DFT results

Compound, Space group, System, Theory, Remark, Net magnetic moment [μB per atom]
NiPt₂Fe, -, "film with its surfaces parallel to the (100) planes, ca. 9 Å thick", HSE06 hybrid DFT, -, 1.30
MnCoCa₃O₆, "R-3c, #167", -, DFT (PBEsol), -, 0.55
Ga₂NiRh₃, "P-3m1, #164", -, r²SCAN+rVV10, -, 0.30
Ni3CuAl3, R3m, "(11-20) surface, 5.3 Å film", DFT (PBEsol), -, 0.14
vanadium sesquioxide (0 0 1), "C2/m, #12", film 12.9 angstroms in thickness, r2SCAN meta-GGA, -, 0.60
Ni₈Pt₂Fe, -, "film with its surfaces parallel to the (100) planes, ~12 Å thick, indexed on the ordered crystal's axes, outermost Pt replaced by Mn", DFT (PBEsol), -, 1.08
Al₂NiCoIr₂Zr₂, "P-4m2, #115", -, GAM, -, 0.17
CuNi₅ (11-20), "P-6m2, #187", film 6.1 angstroms in thickness, DFT (PBEsol), -, 0.55
NiCdRbCsF₆, "F-43m, #216", -, LMBJ, not the ground state, 0.20
Co₄FeSb₄, "I4/m, #87", -, DFT (PBEsol), -, 0.37
Cu₃Ni₃Co (11-20), "R3m, #160", film 4.9 angstroms in thickness, DFT (PBEsol), -, 0.53
Ni₇PdFe₄ (0 0 1), "P-1, #2", film 18.4 angstroms in thickness, WC, -, 1.37
RuPbTeO₆, "P312, #149", -, HSE03, -, 0.22
Cd₂EuSb₂ (0001), "P-3m1, #164", film 14.9 angstroms in thickness, PBEsol+SOC, -, 1.39
Ba2PoMnO6, Fm-3m, "(110) surface, 8.7 Å film", r²SCAN+rVV10, not the ground state, 0.30
Ni₂Mn (0 0 1), "I4₁/amd, #141", film 10.8 angstroms in thickness, HSEsol, -, 1.80
LaCu2F6, C2/m, "(110) surface, 14.7 Å film", DFT (PBEsol), -, 0.11
RuNiCo₆Rh₄, "P-1, #2", -, HSE06 hybrid DFT, -, 1.65
MnCaAsH, "P4/nmm, #129", -, PBEsol+SOC, -, 0.42
Ni₄PtFeMn₄ (1 1 0), "P4/m, #83", film 14.1 angstroms in thickness, HSE06 hybrid DFT, "doubtful: the cells may differ in a second way, such as a distortion that only some of them made, so their differences needn't come from the stated change", 2.33
MnBaP₂Se₈ (10-10), "P-3, #147", film 15.8 angstroms in thickness, r²SCAN+rVV10, -, 0.25
TaVO₄ (0 0 1), "P2₁/c, #14", film 10.0 angstroms in thickness, HSE06 hybrid DFT, -, 0.33
Co₂GdB₂C (1 0 0), "I4/mmm, #139", film 7.0 angstroms in thickness, DFT (PBEsol), -, 1.15
AlCoVTi (1 1 0), "F-43m, #216", film 6.3 angstroms in thickness, DFT (PBEsol), -, 0.59